Simulation summary

Ru (P6₃/mmc), substitutional Co solute on the Ru site at a coherent (10-12) twin boundary / PBEsol on r2SCAN geometries (remark: not checked against measurements; this method finds another magnetic state) / ΔE_seg (smaller-volume site in the fault plane, negative = segregation favored) -0.503 eV
Ag (Fm-3m), Ag-site Ta at the energy barrier top for 1/6[11-2] shear on (111) / PBEsol on r2SCAN geometries (remark: not checked against measurements) / segregation energy at the site closest to the fault plane (negative = bound) 0.078 eV / E_seg at the most stable site near the fault, negative for binding 0.009 eV